DFT results

tetragonal MnO2(110) with a tetragonal GeO2(110) overlayer, coincidence cell 2; r2SCAN+rVV10; work of separation W_sep 2.96 J/m2; smallest cross-interface atomic separation 1.90 angstrom; dipole potential step across the interface 0.531 eV
C2/m BaBiO3(001) on Fd-3m ZnGa2O4(111), fit 3; r2SCAN+rVV10 with HSE06 band edges; valence band offset ΔEv (positive if lower in ZnGa2O4) 1.87 eV; conduction band offset ΔEc (positive if lower in ZnGa2O4) -1.97 eV
Fd-3m ZnAl2S4(110) on Cmc21 K2S3(100); r2SCAN+rVV10; work of separation W_sep 0.619 J/m2; smallest cross-interface atomic separation 2.37 angstrom; dipole potential step across the interface 0.945 eV
monoclinic LaTaO4(100) with a cubic AgCl(110) overlayer; r2SCAN+rVV10; work of separation W_sep 0.987 J/m2; smallest cross-interface atomic separation 2.26 angstrom; dipole potential step across the interface 1.26 eV
cubic CaO(100) with a tetragonal Nb5Si3(100) overlayer; r2SCAN+rVV10; smallest cross-interface atomic separation 2.00 angstrom; dipole potential step across the interface 2.92 eV
Al0.1875Ga0.8125N/Al0.3125Ga0.6875N on Al0.1875Ga0.8125N(0001); HSE06+SOC (remark: this method failed a lab check: barrier for holes); valence band offset ΔEv (positive if lower in Al0.3125Ga0.6875N) 0.120 eV
Pb–ZnSe(110) interface; r2SCAN with HSE06 band edges (remark: this method failed a lab check: a barrier's change between two contacts on one III–V crystal; this method failed a lab check: a barrier's change between two nitrides or other such compounds on Si or Ge); barrier height ΦBn 0.902 eV; barrier height ΦBp 1.39 eV; vs lab value: Pb on ZnSe: Schottky barrier for electrons = 1.16 eV (300 K)
tetragonal Ga2Te5(121) with a cubic InP(100) overlayer; r2SCAN+rVV10; work of separation W_sep 0.721 J/m2; smallest cross-interface atomic separation 2.31 angstrom; dipole potential step across the interface -0.398 eV
(210)-oriented Ir2ErLa surface (space group No. 123); DFT (PBEsol); surface formation energy 1.34 J/m2
HgxZn1−xTe (x = 0.6875)/CdxMg1−xTe (x = 0.75) interface, coherently strained to (001)-oriented CdTe; HSE06+SOC; conduction band offset ΔEc (positive if lower in Hg0.6875Zn0.3125Te) 0.926 eV; valence band offset ΔEv (positive if lower in Cd0.75Mg0.25Te) 0.541 eV; calculated Eg(Hg0.6875Zn0.3125Te) 0.176 eV; calculated Eg(Cd0.75Mg0.25Te) 1.64 eV
rhombohedral CaCO3(10-11) with a cubic Fe(110) overlayer; r2SCAN+rVV10 (remark: this method failed a lab check: work of separation); work of separation W_sep 0.737 J/m2
SnTiBa2O6 (space group No. 38); DFT (r2SCAN); crystal density 6.55 g/cm³; E_hull (compound itself excluded from the hull) 0 meV/atom; cohesion energy 5.84 eV per atom
Fm-3m ZrC(100) on Fm-3m ZrN(100); r2SCAN+rVV10; work of separation W_sep 4.13 J/m2; smallest cross-interface atomic separation 2.26 angstrom; contact potential difference V_CPD 1.74 eV
rhombohedral InF3(01-12) with a hexagonal Ti(0001) overlayer, coincidence cell 2; r2SCAN+rVV10 (remark: this method failed a lab check: work of separation); work of separation W_sep 4.14 J/m2
InAs1−xPx (x = 0.8125)/In0.5Al0.5As0.5P0.5 interface, coherently strained to (001)-oriented InP; HSE06+SOC; conduction band offset ΔEc (positive if lower in InAs0.1875P0.8125) 0.529 eV; valence band offset ΔEv (positive if lower in In0.5Al0.5As0.5P0.5) 0.0804 eV; calculated Eg(InAs0.1875P0.8125) 1.17 eV; calculated Eg(In0.5Al0.5As0.5P0.5) 1.78 eV
cubic CaO(100)/orthorhombic antiperovskite Sr3SiO(010) heterojunction, coincidence cell 2; r2SCAN+rVV10 with HSE06 band edges; valence band offset ΔEv (positive if lower in Sr3SiO) -3.60 eV; conduction band offset ΔEc (positive if lower in Sr3SiO) 1.02 eV
P63mc CdS(10-10) on P63mc CdSe(10-10); r2SCAN+rVV10 with HSE06 band edges; valence band offset ΔEv (positive if lower in CdSe) -0.554 eV; conduction band offset ΔEc (positive if lower in CdSe) 0.180 eV
rutile GeO2 (space group P42/mnm); an optimally tuned hybrid (PBE-based); tuned short-range exact-exchange mixing parameter 26.7 %; spatial spread of the Wannier orbital on which the hybrid functional is tuned 0.78 Å²
I41/amd LuVO4(110) on P42/mnm SnO2(100), fit 2; r2SCAN+rVV10 with HSE06 band edges; valence band offset ΔEv (positive if lower in SnO2) -0.354 eV; conduction band offset ΔEc (positive if lower in SnO2) 1.21 eV
pyroxene-type BiGaO3(100)/SiO2(001) [P41212] heterojunction; r2SCAN+rVV10 with HSE06 band edges; valence band offset ΔEv (positive if lower in SiO2) 2.03 eV; conduction band offset ΔEc (positive if lower in SiO2) -2.59 eV
Pnnm NiSb2(110) on Fm-3m K2Te(110); r2SCAN+rVV10 (remark: this method failed a lab check: work of separation); work of separation W_sep 0.588 J/m2
Fe11Co7Al2 (space group P4/mmm); DFT (r2SCAN); heat of formation -0.22 eV per atom
Na on AlP(001); DFT (r2SCAN); interfacial energy γ 0.123 J/m2
rhombohedral Sb2Te2Se(0001) with a trigonal MgO2H2(0001) overlayer; r2SCAN+rVV10; work of separation W_sep 0.230 J/m2; smallest cross-interface atomic separation 2.62 angstrom; dipole potential step across the interface -0.195 eV
Cd–BeTe(001) interface; DFT (r2SCAN); interfacial energy γ 0.243 J/m2
Ta2Ti2CuSr2NaO12 (space group No. 86); hybrid DFT (HSE06); calculated Eg (direct) 1.23 eV; calculated SOC-corrected band gap 1.20 eV
ReMo2W2 (space group No. 139); DFT (PBEsol); total magnetic moment per atom 0.00 μB per atom
Bi–CdSe(000-1) interface; r2SCAN with HSE06 band edges (remark: this method failed a lab check: a barrier's change between two contacts on one III–V crystal; this method failed a lab check: a barrier's change between two nitrides or other such compounds on Si or Ge); barrier height ΦBn 0.290 eV; barrier height ΦBp 1.13 eV
monolayer MoSi2N4 on TiTe2; r2SCAN+rVV10; unrelaxed work of adhesion 0.278 J/m2; interfacial separation d_int 3.54 angstrom; contact work function 5.02 eV; vacuum level (VL) shift due to the added sheet -0.162 eV
In6Ni6Sc (space group No. 191); DFT (r2SCAN); volume per atom 16.0 Å³ per atom
Fm-3m CaO(100) on P3121 AlAsO4(01-12); r2SCAN+rVV10; smallest cross-interface atomic separation 1.78 angstrom
rock-salt KF(100)/γ-AgI(110) heterojunction; r2SCAN+rVV10 with HSE06 band edges; valence band offset ΔEv (positive if lower in AgI) -2.62 eV; conduction band offset ΔEc (positive if lower in AgI) 3.50 eV